* zincblende GaAs, substitutional tantalum impurity at the gallium site (Ta_Ga), charge +1, spin 1/2, about D2d symmetry, nucleus: As with 3 Ga at 2.48 to 2.50 Å and 1 Ta at 2.50 Å, 2.5 Å from the atom with the most spin, mean of 4 alike: DD-PBE0 on HSE06 geometries quadrupole coupling constant e²qQ/h of ⁷⁵As -75.6 MHz, Voronoi spin population of the atom 0.011 electrons